Calculated properties

Task: estimate the r2SCAN+U result for tetragonal VTiMgO4 [P4_122].
Answer: ρ 4.08 g cm⁻³ and energy above the lowest-energy combination of other phases -5 meV/atom